Computed values

r2SCAN molecular dynamics predicts that the recoil ejection of Cl from the surface of (2×1)-reconstructed Si(100) surface with one H per dimer atom, of which 1.7 per nm² are then replaced with Cl (single trajectory, topmost Cl bonded to 1 surface Si atom and given 5.013 eV of kinetic energy along the outward normal, 1.18 nm² supercell, T = 0 K) has an outward normal displacement of Cl at t = 10.18 fs of 0.51 Å, an outward normal displacement of Cl at t = 22.52 fs of 1.04 Å, an outward normal displacement of Cl at t = 35.72 fs of 1.50 Å, an outward normal displacement of Cl at t = 55.52 fs of 2.04 Å and an outward normal displacement of Cl at t = 77.52 fs of 2.50 Å.